DFT results

Mn2PtNi5 (Cmmm) was studied in DFT-PBEsol, where its net magnetization equals 1.15 μB/atom.

La2FeVS6 (Fm-3m) was studied in HSEsol, where its net magnetization equals 0.67 μB/atom.

Fe4Pd2AlBi (R3m) was studied in DFT-PBEsol, where its net magnetization equals 1.27 μB/atom.

CoMgCr4O8 (F-43m) was studied in DFT (r2SCAN) (remark: not the ground state), where its net magnetization equals 1.07 μB/atom.

Within DFT-PBE, tetragonal Fe2As (P4/nmm) is found to have a net magnetization of 1.10 μB/atom.

Within DFT-PBE, Cr6Ni16Si7 (Fm-3m) is found to have a net magnetization of 0.00 μB/atom.

Within revPBE, FePt2Ni (P4/mmm) (+1% uniaxial strain parallel to [001]) is found to have a net magnetization of 1.18 μB/atom.

GdYPt2Pb2 (R3m) was studied in LAK, where its net magnetization equals 1.36 μB/atom.